Computed values

Formula	Case	Theory	Remark	Initial-state O 1s core-level binding energy shift relative to the O average in the defect-free film [eV]	Change in the atom's initial-state O 1s binding energy on introducing the defect [eV]
InGaZnO4 with an amorphous structure	O atom (bonded to 3 In; 2.46 Å from the defect) at an O vacancy (charge +2; the missing O was bonded to 3 In and 1 Ga; nearest metals In at 2.1 Å, Ga at 2.3 Å, In at 2.5 Å, In at 3.0 Å and Ga at 3.3 Å)	r²SCAN	not checked against measurements; a learned potential made the glass; includes a lasting rearrangement of the glass; without the cell's charged background, about 0.2 eV higher per unit of positive charge; with the core hole its sign may differ	0.24	0.67